SrH2S2 [P-3m1], free-standing 2D crystal, 2-layer slab by BEEF-vdW → cleavage energy 0.16 J m⁻²